DFT results

formula; theory; work of separation [J/m²]; shortest distance across [Å]; contact potential [eV]
Sn (110) [I41/amd]/Co2Al9 (011) [P21/c]; r²SCAN+rVV10; 1.76; 2.52; 0.293